* cubic Be3CdTe4 (#215): DFT (LDA) energy of mixing from CdTe and BeTe in the F-43m structure 59.31 meV/atom